Simulation summary

[PBEsol] Mg2Ni3Ga [No. 166], +4.5% uniaxial strain along [1-100]: DOS near E_F (about ±0.2 eV) = 0.474 states/eV per atom, strain energy per atom = 13.85 meV atom⁻¹, uniaxial stress (tension positive) = 7.238 GPa
[PBEsol] ScTe (scandium monotelluride) [No. 225]: DOS near E_F (about ±0.2 eV) = 0.725 states/eV per atom, average electron speed at the Fermi level = 5.757 10⁵ m/s